Computed values

We ran DFT (r2SCAN) on tetragonal ordered PtSe₀.₅S₀.₅ (space group P4̄m2) and found that its ΔEf is -0.45 eV atom⁻¹.
When TiGeSi (space group Cmcm) is calculated with DFT (r2SCAN), the volume per atom is 15.1 Å^3/atom.
When rhombohedral Na₃LaO₃ (space group R3̄) (temperature: 300) is calculated with DFT (r2SCAN), the lattice thermal conductivity along the c axis at 300 K (BTE, r2SCAN) is 2.23 W/(m·K).
When orthorhombic perovskite ScAlO₃ is calculated with r2SCAN+rVV10, the ΔEf is -3.65 eV atom⁻¹.